First-principles data

prereaction complex for the insertion TaCl5(g) + SiH2(g) → Ta(SiH2Cl)Cl4(g), in the singlet electronic state; ωB97X-D3(BJ); length of the Ta–Cl bond that is cleaved in the reaction 2.49 Å; Ta-Cl MBO (bond broken on reaction) 0.60; tantalum–silicon distance for the bond that the reaction forms 3.14 Å; MBO(Ta–Si) for the bond formed during the reaction 0.25; silicon–chlorine distance for the bond that the reaction forms 2.29 Å; MBO(Si–Cl) for the bond formed during the reaction 0.68
gas-phase reaction TaCl5 + HCOOH → Ta(HCOO)Cl4 + HCl; ωB97X-D3(BJ); distance between the Ta and Cl atoms of the reacting bond in the first reactant 2.27 Å; BO_Mayer(Ta–Cl) of the reacting bond in reactant 1 1.22; q_Hirshfeld(Ta) in the first reactant 0.61 e; R_H–O (reacting bond in reactant 2) 0.97 Å; Mayer's bond order for the reacting hydrogen-oxygen bond in the second-listed reactant 0.95